Computed values

DD-PBE0 on HSE06 geometries predicts that Os on Mg's site in MgO (space group Fm-3m) (charge +2, spin 1, about D4h symmetry, nucleus: Mg with 6 O at 2.04 to 2.17 Å, 3.04 Å from the atom with the most spin, mean of 8 alike) (remark: the isotropic part lacks core polarization) has an isotropic HFCC of magnesium-25 of -0.88 MHz and a ²⁵Mg axial hyperfine parameter b (A∥ = a + 2b) of -0.18 MHz.
DD-PBE0 on HSE06 geometries predicts that an Y-for-Al substitution adjacent to a Mg-for-Al substitution (YAl–MgAl) in sapphire (Al2O3) (charge +1, spin 1, about C1 symmetry, nucleus: Mg with 5 O at 1.88 to 2.41 Å, part of the defect, 2.51 Å from the atom with the most spin) (remark: the isotropic part lacks core polarization) has an isotropic HFCC of magnesium-25 of 2.41 MHz and a ²⁵Mg axial hyperfine parameter b (A∥ = a + 2b) of -0.10 MHz.